First-principles data

| Compound | Space group | Theory | Result |
|---|---|---|---|
| Mn5Ti(PO4)6 | P1 | r2SCAN+U | hole effective mass along a direction 17° from [101] 1.4 m0; hole effective mass along a direction 6° from [1−1−1] 6.5 m0; hole effective mass along a direction 17° from [110] 12 m0 |
| tetragonal Ir2ZrGa | I4/mmm | r2SCAN | first-neighbor distance r(Ir–Ga) 2.76 Å; first-neighbor distance r(Ir–Zr) 2.76 Å |
| C36 ThMg2 | P63/mmc | r2SCAN | interband ε2 at 0.5 eV 135; interband ε2 at 0.75 eV 79; interband ε2 at 1 eV 58; interband ε2 at 1.25 eV 47; interband ε2 at 1.5 eV 38; interband ε2 at 2 eV 24 |
| tetragonal InTaO4 | I41md | r2SCAN | energy separation ΔE to the next valence band 0.31 eV |
| rhombohedral CoPt2Al4 | R-3m | r2SCAN | resistivity × MFP, worst axis 43.2 ×10⁻¹⁶ Ω m² |
| tetragonal Ga2BiSb | P-4m2 | HSE06 | calculated band gap in the presence of spin-orbit coupling 0.00 eV |
| cubic K2LuIrO6 | Fm-3m | r2SCAN | Bader volume averaged over K sites 16.6 Å³; Bader volume averaged over Lu sites 11.6 Å³; Bader volume averaged over Ir sites 9.9 Å³; Bader volume averaged over O sites 13.4 Å³ |
| triclinic GaPOS3 | P1 | r2SCAN | 4s orbital population per Ga atom (occupied states) 0.9; DOS-weighted average of E − E_VBM over occupied Ga 4s states -7.54 eV; 4p orbital population per Ga atom (occupied states) 1.1; DOS-weighted average of E − E_VBM over occupied Ga 4p states -3.99 eV; 3p orbital population per P atom (occupied states) 1.6; DOS-weighted average of E − E_VBM over occupied P 3p states -5.23 eV |
| tetragonal SrWNiP2 | I-4m2 | r2SCAN | calculated energy gap 0.0 eV |
| hexagonal Zr2Mo3Co | P63/mmc | r2SCAN | cell volume per atom 17 A^3/atom |
| CsNa2GdBr6 | R3 | r2SCAN+rVV10 | total magnetic moment per atom 0.7 μ_B/atom |
| orthorhombic BaNi2Cu3 | Cmcm | r2SCAN | 5p orbital population per Ba atom (occupied states) 6.0; occupied Ba 5p band center relative to the Fermi level -13.62 eV; 3d orbital population per Ni atom (occupied states) 9.0; occupied Ni 3d band center relative to the Fermi level -1.47 eV; 3d orbital population per Cu atom (occupied states) 9.8; occupied Cu 3d band center relative to the Fermi level -2.92 eV |
| Cs2TcI6 | Fm-3m | r2SCAN+SOC | magnetocrystalline anisotropy K -0.087 MJ/m³; MAE -0.20 meV per magnetic atom |
| monoclinic AgAuZn4 | C2/m | r2SCAN | elastic constant C11 154 GPa; elastic constant C12 98.5 GPa; elastic constant C13 80.3 GPa; elastic constant C22 166 GPa; elastic constant C23 97.5 GPa; elastic constant C33 139 GPa |
| YAtCl2 | C2/m | HSE06 | calculated energy gap 3.9 eV |
| NaBa4Mn2O9 | P321 | r2SCAN+U | cell volume per atom 15 A^3/atom |